Formula; Symmetry; Functional; Remark; ΔHf [eV per atom]; measured
YScF₆; Fm3̄m, No. 225; PET-MAD-S 1.6+D3(BJ) (machine-learned potential); -; -4.35; -
ScGe₂SbSe₅; Cm, No. 8; WC; doubtful: it includes the strain energy of another functional's geometry; -0.61; -
Ba₄N₂FCl; R3̄m, No. 166; DFT (PBEsol); -; -1.62; -
Cd₅S₃Te₂; R3m, No. 160; GAM; -; -0.44; -
Ba3Sr5Si16; Pm; PET-OMAD-S (machine-learned potential); -; -0.35; -
Cs₂AlF₅; P4/mmm, No. 123; PET-MAD-S 1.6+D3(BJ) (machine-learned potential); -; -3.55; -
HgGeF6; R-3; DFT (LDA); -; -2.25; -
TlPbTeCl; R3m, No. 160; rSCAN; -; -0.78; -
La₄Sn₃PbO₄; I4mm, No. 107; DFT (r2SCAN); -; -2.36; -
Sc2Al3AgSe8; Imm2; SCAN+rVV10; -; -1.17; -
Mo2RuCu; P4mm; hybrid DFT (HSE06); doubtful: it includes the strain energy of another functional's geometry; 0.26; -
Y₂SSeH₂; P3̄m1, No. 164; vdW-DF3-opt2; -; -1.63; -
Ag₂ZnGeTe₄; I4̄, No. 82; BEEF-vdW; -; -0.18; -
Sr₂ZnO₂Cl₂; I4/mmm, No. 139; hybrid DFT (HSE06); -; -2.37; -
LiCa₄P₃N₆; Im3̄m, No. 229; DFT (r2SCAN); -; -0.57; -
Li₂Ga₂S₃Se; C2, No. 5; rVV10; -; -1.08; -
Hg₃STeSe; Cc, No. 9; PET-MAD-S 1.6 (machine-learned potential); -; -0.22; -
PdSnS4; C2/m; RPA@r²SCAN; -; -0.46; -
Sr₂PdLiN; P4/mmm, No. 123; DFT (PBEsol); -; -0.48; -
InGa₂PSb₂; P3m1, No. 156; DFT (r2SCAN); -; -0.20; -
Cd₂Si₂Bi₃Sb; C2, No. 5; DFT (PBEsol); -; 0.21; -
NbSiAs; P4/nmm, No. 129; DFT (PBEsol); -; -0.68; -
AlSc₃Ru₂; P4/mmm, No. 123; DFT (PBEsol); -; -0.56; -
YPt₅Te; P4/mmm, No. 123; hybrid DFT (HSE06); -; -0.77; -
V₆IrAl; Pm3̄, No. 200; r²SCAN+SOC; -; -0.40; -
HfNi₂Si₃; P4̄m2, No. 115; DFT (PBEsol); -; -0.53; -
NiAs-type NiS; -; DFT (PBEsol); -; -0.39; formation enthalpy -92.8 kJ/mol (NiAs type, 298 K)
La₂AlSbTe₆; Cm, No. 8; HSE06+D3(BJ); -; -0.92; -
MgCu₄Tl; F4̄3m, No. 216; rVV10; -; 0.02; -
Mo2Ru3Al; P4/mmm; mBEEF; -; -0.25; -
Ti2ZrC3; Immm; PET-OMat-S (machine-learned potential); -; -0.82; -
Ta₃Nb₅Pt₂; Amm2, No. 38; DFT (PBEsol); -; -0.22; -